First-principles data

Within MN15-L, HfZrN₂ in Pmmn is found to have a density of states within about 0.2 eV of the Fermi level of 0.292 states/eV per atom.

IrPtCu2Al4 in P3m1 was studied in AM05, where its density of states within about 0.2 eV of the Fermi level equals 0.289 states/eV per atom.

YNi2GeP in I4mm (on the lattice of YRu2GeP) was studied in r2SCAN meta-GGA, where its density of states within about 0.2 eV of the Fermi level equals 0.443 states/eV per atom, its Drude plasma energy (mean over directions) equals 4.783 eV, its Drude plasma energy (in the basal plane) equals 4.241 eV, its Drude plasma energy (along c) equals 5.715 eV, its resistivity times mean free path, ρλ (mean over directions) equals 12.91 10⁻¹⁶ Ω m² and its resistivity times mean free path, ρλ (in the basal plane) equals 15.22 10⁻¹⁶ Ω m².

Tl₃CuSb₂Te₂ in P-4m2 was studied in r2SCAN+SOC, where its density of states within about 0.2 eV of the Fermi level equals 0.115 states/eV per atom.

AgPdN₂ in R-3m (on the lattice of PdAgO2) was studied in HSE06 hybrid DFT, where its density of states within about 0.2 eV of the Fermi level equals 0.782 states/eV per atom and its mean Fermi velocity equals 2.809 10⁵ m/s.

Within SCAN, Nb₂Mo₂CN₃ in Pmm2 (on the lattice of Ta2Nb2CN3) is found to have a density of states within about 0.2 eV of the Fermi level of 0.277 states/eV per atom.

Within DFT (PBEsol), Ta4CoSi in I422 (+0.8% uniaxial strain along [110]) is found to have a density of states within about 0.2 eV of the Fermi level of 0.899 states/eV per atom, an energy relative to the unstrained cell of 0.979 meV/atom and a uniaxial stress, positive in tension of 2.413 GPa.

PdCu₄La in F-43m (on the lattice of LaPt4Pd) was studied in DFT (PBEsol), where its density of states within about 0.2 eV of the Fermi level equals 0.716 states/eV per atom, its Drude plasma energy (mean over directions) equals 3.840 eV and its resistivity times mean free path, ρλ (mean over directions) equals 13.42 10⁻¹⁶ Ω m².

Within r2SCAN meta-GGA, Nb₂TiSi₂C₅ in R3m is found to have a density of states within about 0.2 eV of the Fermi level of 0.369 states/eV per atom.

Ti₃ZrN₄ in Pmmm was studied in r2SCAN+SOC, where its density of states within about 0.2 eV of the Fermi level equals 0.389 states/eV per atom.

Ge₂SSe₂Te in P3m1 was studied in BEEF-vdW, where its density of states within about 0.2 eV of the Fermi level equals 0.453 states/eV per atom.

GaAgIrTi in F-43m (on the lattice of TiIrCuGa) was studied in WC, where its density of states within about 0.2 eV of the Fermi level equals 0.804 states/eV per atom and its mean Fermi velocity equals 2.943 10⁵ m/s.

Within DFT-LDA, InIr₂Y₂ in Immm (-3% biaxial strain in the (100) plane) is found to have a density of states within about 0.2 eV of the Fermi level of 0.666 states/eV per atom, an energy relative to the unstrained cell of 21.94 meV/atom and a mean in-plane stress, positive in tension of -5.947 GPa.

BaAu2P4 in I4/mmm was studied in DFT (PBEsol), where its density of states within about 0.2 eV of the Fermi level equals 0.387 states/eV per atom, its shear modulus (Hill average) equals 12.07 GPa, its Young's modulus (Hill average) equals 34.59 GPa, its elastic constant C11 equals 139.7 GPa, its elastic constant C12 equals 38.61 GPa and its elastic constant C13 equals 78.08 GPa.

Ta2CO in P-3m1 was studied in HSEsol+SOC, where its density of states within about 0.2 eV of the Fermi level equals 0.288 states/eV per atom.

Within DFT (PBEsol), Ga₂Fe₄VTa in I4/mmm is found to have a density of states within about 0.2 eV of the Fermi level of 0.266 states/eV per atom, a shear modulus (Hill average) of 121.9 GPa, a Young's modulus (Hill average) of 312.6 GPa, an elastic constant C11 of 405.7 GPa, an elastic constant C12 of 128.1 GPa and an elastic constant C13 of 179.5 GPa.

Ga₂CuCaSi in Imm2 was studied in HSE12+SOC, where its density of states within about 0.2 eV of the Fermi level equals 0.158 states/eV per atom.

Within DFT (PBEsol), Pt2PdGe in Fmmm (remark: doubtful: the average over energy may be far from the value at the Fermi level itself, and can even change the other way) is found to have a density of states within about 0.2 eV of the Fermi level of 0.216 states/eV per atom.

Within r2SCAN+rVV10+SOC, Si₅Ge₃Sn₂ in R3m (at 4 GPa) is found to have a density of states within about 0.2 eV of the Fermi level of 0.068 states/eV per atom.

Within optB86b-vdW, Nb₂Ta₂CN in P3m1 (+2% biaxial strain in the (0001) plane) is found to have a density of states within about 0.2 eV of the Fermi level of 0.396 states/eV per atom, an energy relative to the unstrained cell of 14.98 meV/atom and a mean in-plane stress, positive in tension of 8.733 GPa.

Within HSE06+D3(BJ), TiHfTe₄ in P2/m is found to have a density of states within about 0.2 eV of the Fermi level of 0.234 states/eV per atom, a shear modulus (Hill average) of 32.48 GPa, a Young's modulus (Hill average) of 76.57 GPa and a Poisson's ratio (Hill average) of 0.179.

A15 SnTa₃ was studied in DFT-LDA, where its density of states within about 0.2 eV of the Fermi level equals 1.233 states/eV per atom.

Within OFR2, Nb5Mo in Cmmm is found to have a density of states within about 0.2 eV of the Fermi level of 1.257 states/eV per atom.

Within AM05, Al₂Co₃Zn in P4/mmm (on the lattice of MgCo3Al2) is found to have a density of states within about 0.2 eV of the Fermi level of 0.438 states/eV per atom.